* amorphous Sn0.5In0.3Ge0.2O1.85: r²SCAN+rVV10 (remark: a learned potential made the glass; this method failed its lab check; its conductivities tend to be low) Allen–Feldman thermal conductivity κAF at T = 600 K 0.850 W/(m·K)
* amorphous As12Ge33Se55: r²SCAN+rVV10 (remark: a learned potential made the glass) average Born effective charge of As 0.62 e, average Born effective charge of Ge 2.25 e, average Born effective charge of Se -1.48 e